Computed values

| Formula | Symmetry | System | Theory | Remark | Result |
|---|---|---|---|---|---|
| YAG (YAG) | - | Ag atom occupying an Y lattice site (Ag$_\text{Y}$) | hybrid DFT (HSE06) | this charge state isn't settled | distance between Ag and its nearest neighbor O in the +3 charge state 2.03 angstrom; distance of the Ag atom from the lattice site, charge +3 0.44 angstrom |
| tetragonal germanium dioxide | - | Ag interstitial defect (Ag$_\text{i}$) | DFT (r2SCAN) | - | distance between Ag and its nearest neighbor O in the +3 charge state 1.88 angstrom; distance between Ag and its nearest neighbor O in the +2 charge state 1.96 angstrom; distance between Ag and its nearest neighbor O in the +1 charge state 2.10 angstrom |
| alpha-Ga2O3 | R-3c | interstitial Ag | hybrid DFT (HSE06) | the guest may have taken a host atom's site | distance between Ag and its nearest neighbor O in the +4 charge state 1.93 angstrom |